Simulation summary

Formula  Case  Method  Remark  log10 of the forward rate constant in s⁻¹ at 200 °C  log10 of the forward rate constant in s⁻¹ at 300 °C  log10 of the forward rate constant in s⁻¹ at 400 °C  log10 of the backward rate constant in site⁻¹ s⁻¹ at 300 °C and unit coverages  log10 γ at 300 °C, γ = reaction probability per gas-surface collision
H₂O* dissociation to OH* + H* at the (321) surface of molybdenum  -  harmonic transition-state theory on RPBE//rev-vdW-DF2  -  8.5  9.2  9.7  -5.6  -2.3
reaction Al(acac)(CH3)2* → Al(CH3)2* + acac* on Ru(10-15)  acac: acetylacetonate  harmonic transition-state theory on r2SCAN+rVV10//rev-vdW-DF2  the same calculation in rev-vdW-DF2 missed its lab check on barriers; only an estimate, as no saddle converged; further bonds break past the saddle  10.5  11.1  11.6  8.2  0.0